Simulation summary

Within r2SCAN meta-GGA, LiCuSi (space group Pnma) is found to have a shear modulus of 37 GPa and a Young's modulus of 94 GPa.
CaBeAlSiAs (space group P3m1) was studied in r2SCAN meta-GGA, where its shear modulus equals 48 GPa and its Young's modulus equals 117 GPa.
CrB3 (space group R-3m) was studied in r2SCAN meta-GGA, where its shear modulus equals 245 GPa and its Young's modulus equals 576 GPa.
YTaN2 (space group P63/mmc) was studied in r2SCAN meta-GGA, where its shear modulus equals 175 GPa and its Young's modulus equals 429 GPa.
Within r2SCAN meta-GGA, AlHf7N8 (space group P3m1) is found to have a shear modulus of 144 GPa and a Young's modulus of 366 GPa.
Mg3WO6 (space group P21/c) was studied in r2SCAN+U, where its shear modulus equals 67 GPa and its Young's modulus equals 176 GPa.
Within r2SCAN+rVV10, IrIn3 (space group P42/mnm) is found to have a shear modulus of 56 GPa and a Young's modulus of 141 GPa.
CsBaP (space group P4/nmm) was studied in r2SCAN+rVV10, where its shear modulus equals 6.3 GPa and its Young's modulus equals 16.7 GPa.
Sc7O8 (space group Fm-3m) was studied in r2SCAN meta-GGA, where its shear modulus equals 113 GPa and its Young's modulus equals 277 GPa.
Within r2SCAN meta-GGA, Ti5Re8Cu (space group P4/mmm) is found to have a shear modulus of 113 GPa and a Young's modulus of 294 GPa.
Within r2SCAN meta-GGA, HgInSbTe (space group P3m1) is found to have a shear modulus of 17 GPa and a Young's modulus of 45 GPa.
Ba8Fe7GaSi4O28 (space group P2) was studied in r2SCAN+U, where its shear modulus equals 37 GPa and its Young's modulus equals 97 GPa.
PbHfV2O8 (space group P-1) was studied in r2SCAN+U, where its shear modulus equals 40.5 GPa and its Young's modulus equals 108 GPa.
La2SnTe (space group P4/mmm) was studied in r2SCAN meta-GGA, where its shear modulus equals 28 GPa and its Young's modulus equals 71 GPa.
LuYCu2O4 (space group P-3m1) was studied in r2SCAN meta-GGA, where its shear modulus equals 38 GPa and its Young's modulus equals 103 GPa.
Ti2SiO5 (space group I41/amd) was studied in r2SCAN meta-GGA, where its shear modulus equals 65 GPa and its Young's modulus equals 175 GPa.
SmLuO2(O2) (space group Cm) was studied in r2SCAN meta-GGA, where its shear modulus equals 51 GPa and its Young's modulus equals 139 GPa.
Within r2SCAN+D4, Pt2ThSe4 (space group I41/a) is found to have a shear modulus of 18 GPa and a Young's modulus of 50 GPa.
Within r2SCAN meta-GGA, Ru2Si (space group I4/mmm) is found to have a shear modulus of 157 GPa and a Young's modulus of 398 GPa.
Within r2SCAN meta-GGA, Pr3Th4N7 (space group R3) is found to have a shear modulus of 90 GPa and a Young's modulus of 229 GPa.
SrO2 (space group I4/mmm) was studied in r2SCAN meta-GGA, where its shear modulus equals 49 GPa and its Young's modulus equals 124 GPa.
Within r2SCAN meta-GGA, Nd2MgSnO6 (space group P21/c) is found to have a shear modulus of 80 GPa and a Young's modulus of 204 GPa.
Within r2SCAN+U, LuV(BO3)2 (space group R-3) is found to have a shear modulus of 78 GPa and a Young's modulus of 204 GPa.
Within r2SCAN meta-GGA, WMo2Tc3Al (space group P4/mmm) is found to have a shear modulus of 134 GPa and a Young's modulus of 344 GPa.